- Ta5W2VC8 in Cm, neutral Ta vacancy (site 1 of 5), 48-atom cell: DFT (LDA) DOS within ~0.4 eV of E_F 0.351 states/eV per atom
- Y2RuCo(110) surface in Fm-3m, 11.8 Å thin film: DFT-r2SCAN magnetization M 0.4 μ_B/atom